Computed values

Compound  Symmetry  System  Method  Remark  Substitution energy [eV]
TaMnB₄  P6/mmm  Co-on-Mn substitution, sublattice concentration 1/8  r2SCAN meta-GGA  doubtful: it includes the strain energy of another functional's geometry  1.49
HfTa₄C₅ (tetratantalum hafnium pentacarbide)  I4/m  B-on-C substitution (next to 2 Hf and 4 Ta), sublattice concentration 1/15  r²SCAN+D3(BJ)+SOC  -  0.39
InGa5PAs5  P2  Te substituting for As (site 3 of 3), 1 in 10  BEEF-vdW  doubtful: it includes the strain energy of another functional's geometry  0.59
SrCaAl₄O₈  Imm2  N-on-O substitution (site 1 of 3), sublattice concentration 1/24  DFT-LDA  doubtful: it includes the strain energy of another functional's geometry  5.41
Mg₂Cu₃Ge  P6₃/mmc  Li-on-Mg substitution, sublattice concentration 1/12  SCAN+rVV10  doubtful: it includes the strain energy of another functional's geometry  0.03
Sc₂CdSnO₆  R3  Zr-on-Sc substitution (site 2 of 2), sublattice concentration 1/8  mBEEF  doubtful: it includes the strain energy of another functional's geometry  1.30
Rh₇Ga  Fm3̄m  In-on-Ga substitution, sublattice concentration 1/4  r2SCAN meta-GGA  -  0.59
Ti₂NiAu  P4mm  Pd-on-Ni substitution, sublattice concentration 1/8  HSE06 hybrid DFT  -  -0.67